Calculated properties

formula	symmetry	functional	permittivity at 633 nm (ε1)	permittivity at 633 nm (ε2)
Cu5P	C2/m	DFT-r2SCAN	-12	22
Mn2AuS4	Fd-3m	DFT-r2SCAN	5.4	8.2
TaFe2Rh	P4/mmm	DFT-r2SCAN	17	31
YRh2Al3	P6/mmm	DFT-r2SCAN	-3.3	7.8
Mg4AgIn7	C2/m	DFT-r2SCAN	-38	23
ZrFeCo	Imma	DFT-r2SCAN	0.85	28
Ba5In4	C2/m	DFT-r2SCAN	-0.63	15
SrCu2InS4	I-42m	DFT-r2SCAN	6.9	2.8
MgV4Ru5	P4/mmm	DFT-r2SCAN	12	43
MAX-phase Mn2GaC	-	DFT-r2SCAN	9.4	27
La2AlGe2	C2/m	DFT-r2SCAN	5.9	19
Pd2Se3	C2/m	DFT-r2SCAN	-5.2	24
Mg3PdBi	P21/m	DFT-r2SCAN	0.71	25
Y3Mg3RhPdCu	P-6	DFT-r2SCAN	-6.5	16
Sc3Mg2Al	P-3m1	DFT-r2SCAN	-3.9	21
Zr2Nb	P4/nmm	DFT-r2SCAN	-7.4	17